Calculated properties

TaMn2 in I4/mmm
functional: DFT-HSE06
density of states within about 0.2 eV of the Fermi level: 0.620 states/eV per atom
mean Fermi velocity: 3.918 10⁵ m/s